First-principles data

Q: What does r²SCAN give for PdRuGe2Si2 (R-3m, rhombohedral)?
A: The mean atomic volume is 16 A^3/atom.